zinc substituting for hafnium near the interface of amorphous HfO2 on amorphous In3GaZn2O8, 5.4 Å into the amorphous HfO2 from interface 1, at a site bonded to 6 O by HSE06 (remark: one site in one model; a metastable level; this method missed its lab check; includes rebonding) => vertical defect level above the valence band edge of amorphous In3GaZn2O8, charge state -1 to -2 2.79 eV, E_rel (q: -1 → -2, after the vertical transition) 1.95 eV, mass-weighted distortion ΔQ (-1/-2) 16.7 amu^½ Å